First-principles data

Ru(0001), with a quarter layer of O in hcp hollows (2×2), surface Ru atom (bonded to 9 Ru, and to O of the adsorbate; 1.1 Å below the adsorbate-free surface's top heavy atom) beside intact adsorbed AlMe2(OiPr), coverage 0.99 per nm² / RPBE ΔSCF on r2SCAN+rVV10 geometries (remark: its lab check passed, but had no case like this) / Ru 3d5/2 BE (vs. EF, one-point calibration to experiment) 279.77 eV / ΔEB(Ru 3d5/2) relative to the substrate line -0.22 eV